1. self-trapped holes (a peroxide at charge +2) in amorphous InGaZnO4, on atoms within a few Å of an O site at the top of the valence band, originally bonded to Zn at 1.91 Å, In at 2.04 Å, In at 2.10 Å, Fermi level at the conduction band minimum, against the perfect film: hybrid DFT (HSE06) (remark: a learned potential made the glass; not checked against measurements, and a related check on crystals missed; one site in one model) E_form, charge state +2 3.10 eV
2. CH3CH/Mo(110): r²SCAN+rVV10//rev-vdW-DF2 (remark: the same calculation in rev-vdW-DF2 missed its lab check) ΔEf [CH4(g)/H2(g) reference] 0.81 eV
3. CH3CH(CH3)O* on N/Ti-terminated TiN(100): RPBE//rev-vdW-DF2 (remark: the same calculation in rev-vdW-DF2 missed its lab check) E_form (ref. CH4(g), H2O(g), H2(g)) 1.94 eV
4. one F atom replacing one O atom in amorphous In-Zn oxide (In:Zn atomic ratio 1:5), O site originally coordinated by two Zn (1.98, 2.01 Å) and two In (2.16, 2.23 Å), Fermi level at the CBM, relative to ½F2 and ½O2: DD-PBE0 (remark: a learned potential made the glass; not checked against measurements; one site in one model) E_form, charge state +1 -0.70 eV, E_form, charge state -1 0.53 eV
5. SiCl2OCH(CH2N(CH3)2)(CH3) on Ni/Si-terminated NiSi(111): rev-vdW-DF2 (remark: this method missed its lab check) formation energy (against CH4(g), NH3(g), H2O(g), SiH4(g), HCl(g) and H2(g)) 0.07 eV
6. RuH(PF3)2 on the Ru/Si-terminated CsCl-type RuSi(110) surface: RPBE//rev-vdW-DF2 (remark: the same calculation in rev-vdW-DF2 missed its lab check) ΔEf [Ru(s), HF(g), PH3(g), H2(g) reference] -3.19 eV
7. CH3CO adsorbed on Rh(111) with a precoverage of 6.0 CH3C nm⁻², surface cell area 1.01 nm²: optB88-vdW//rev-vdW-DF2 (remark: the same calculation in rev-vdW-DF2 missed its lab check on clean surfaces) E_form (ref. CH4(g), H2O(g), H2(g)) 1.57 eV, E_ads − E_ads(clean surface), positive if weaker 0.22 eV
8. CH2NC adsorbed on Si-terminated Mo5Si3(110): rev-vdW-DF2 (remark: this method missed its lab check) E_form (ref. CH4(g), NH3(g), H2(g)) 3.00 eV
9. cyclo[C(CH2CH3)CH2CHCHCHCH] adsorbed on Ru(10-11): optB88-vdW//rev-vdW-DF2 (remark: the same calculation in rev-vdW-DF2 missed its lab check) ΔEf [CH4(g)/H2(g) reference] 4.91 eV
10. CH3N adsorbed on Si-terminated ZrSi2(021) (axes c < a < b): rev-vdW-DF2 (remark: this method missed its lab check) E_form (ref. CH4(g), NH3(g), H2(g)) -0.14 eV
11. a Si vacancy near the interface of SiO2 on Si0.75Ge0.25(001) strained to Si, 3.3 Å into the Si0.75Ge0.25 from interface 2, at a site bonded to 1 Ge + 3 Si, Fermi level at the VBM of Si0.75Ge0.25, against Si: DFT (r2SCAN) (remark: one site in one model; a nearby site is lower; a lower state of another sort isn't counted; not checked against measurements) E_form(q = 0) 3.05 eV
12. one F atom replacing one O atom in amorphous Ga-Zn oxide (Ga:Zn atomic ratio 2:1), O site, pre-defect bonds to Ga of 1.84/1.86/1.87 Å, EF = EC, vs. ½F2 and ½O2: DFT (r2SCAN) (remark: a learned potential made the glass; not checked against measurements; one site in one model; the ion has left its site, so it's more like an interstitial near a neutral vacancy) E_form, charge state -1 0.97 eV